Calculated properties

With PBEsol, we obtain for the band of the O-H stretch of hydrogen-bonded OH bonded to Si (2 modes per cell) at the reacting site after the step O-H* + MoO2Cl2 → O-MoO2Cl* + HCl on Si(111) with a full monolayer of OH groups in on-top sites (1.2 nm² cell) (remark: an idealized termination; the product may have lower forms) a harmonic band position averaged over modes with intensities as weights of 3374 1/cm.

Calculations on an O vacancy near the interface of amorphous HfO2 on single-layer WSe2 (5.2 Å into the amorphous HfO2 from interface 1, at a site bonded to 4 Hf) with HSE06+D3(BJ) (remark: one site in one model; a metastable level; a nearby site is lower; a lower state of another sort isn't counted; a lower structure may be missing; this method missed its lab check) yield a defect level (+2/+1) above the valence band edge of monolayer WSe2 of 1.33 eV, a (+2/+1) defect level below E_C of 1L WSe2 of 0.42 eV, a defect level (+2/+1) above E_V of a-HfO2 of 3.67 eV and a depth of the (+2/+1) defect level below the conduction band edge of amorphous HfO2 of 1.88 eV.

Calculations on a bilayer of GaSe-type Ga2SeTe (Se-Ga-Ga-Te from the bottom) midway between AbbA BccB and AbbA CaaC stacking (sites lettered from the bottom, anions in capitals) with HSE06-D3(BJ) on r2SCAN+rVV10 geometries (remark: not checked against measurements; sensitive to the layer spacing, which this method didn't relax) yield a stacking energy relative to AbbA BccB of 29.95 meV per unit cell.

With r2SCAN ΔSCF on r2SCAN+rVV10 geometries, we obtain for an O atom (bonded to 2 Si of the surface) of reacted N2O (split into N2 (with no bond to the surface) and O (on Si)) on bare Si0.5Ge0.5(100), with buckled dimers (p(2×2)) (coverage 0.82 per nm²) (remark: not checked against measurements; one random arrangement of the alloy; other products may be lower) an O 1s binding energy shift relative to O bonded to N in gas-phase N2O of -5.67 eV, an initial-state contribution to the O 1s core-level shift relative to O bonded to N in gas-phase N2O of -1.90 eV and a final-state relaxation contribution to the O 1s chemical shift from oxygen bonded to nitrogen in the free N2O molecule of -3.77 eV.

Calculations on an O atom (bonded to 1 Ga and 3 Zn; 3.20 Å from the defect) at an O vacancy holding two H (charge +2; as one H on metal and a hydroxyl; the missing O was bonded to 1 Ga and 2 Zn; nearest metals Ga at 1.7 Å, Zn at 2.1 Å, Zn at 2.1 Å, Zn at 2.9 Å and Zn at 3.8 Å) in amorphous Ga-Zn oxide (Ga:Zn = 1:1) with LAK on r2SCAN geometries (remark: such values missed their lab check; a learned potential made the glass) yield a nuclear quadrupole coupling constant C_Q of ¹⁷O of 1.37 MHz.

Calculations on aluminum-site gadolinium in ordered In0.5Al0.5P [P-4m2, no. 115] (in the growth that favours it most, with chemical potentials relative to the elements of -3.63 eV for Gd and -1.43 eV for Al) with r2SCAN with HSE06 band edges (remark: not converged with the cell's size; the defect may not keep this charge in a larger cell; the guest's 4f shell is frozen; not checked against measurements) yield a formation energy E_f of the defect with charge +1 for a Fermi level at the top of the valence band of 2.22 eV.

With HSE06 on r2SCAN geometries, we obtain for an O atom (bonded to 3 Ga; 3.04 Å from the defect) at an O vacancy with one H 2.1 Å away (charge -1; as H on metal; the missing O was bonded to 3 Ga; the metals nearest to the vacant site are Ga at 1.4 Å, Ga at 1.6 Å, Ga at 2.2 Å, Ga at 3.2 Å and Ga at 3.6 Å) in amorphous Ga2O3 (remark: such values missed their lab check; a learned potential made the glass; metals trap two of the electrons) a nuclear quadrupole coupling constant C_Q of ¹⁷O of 4.95 MHz.

Calculations on aluminum-site titanium in ordered In0.25Al0.75As [P-43m, no. 215] (an ordered alloy, with the pure elements as reservoirs) with rev-vdW-DF2 with HSE06 band edges (remark: not checked against measurements) yield a formation energy with the Fermi level at midgap of 1.00 eV and a lowest-formation-energy charge state at midgap of 0.00 e.